{"formula": "CsCrSO6", "sg": "P312, trigonal", "xc": "DFT (PBEsol)", "highest spin magnetic moment among all atomic sites [μ_B]": 1.015}
{"formula": "Sr3NiN2O", "sg": "P4/mmm", "xc": "EV93", "highest spin magnetic moment among all atomic sites [μ_B]": 1.016}